{"compound": "BiAlO₃", "space_group": "R3m", "method": "PBEsol", "volume per atom [Å3/atom]": 11.1}
{"compound": "C₃H₉Br₂ISe", "space_group": "C2/c", "method": "HSE06", "volume per atom [Å3/atom]": 17.5}